DFT results

| compound | space group | system | method | remark | highest Γ-point phonon frequency [cm^-1] |
|---|---|---|---|---|---|
| MgAsPN4 | Cc | - | PET-MAD-S 1.6 (machine-learned potential) | without LO-TO splitting | 1086 |
| ordered AlP₀.₅Sb₀.₅ | R3m | +1.5% uniaxial strain along [0001] | r2SCAN | without LO-TO splitting | 426 |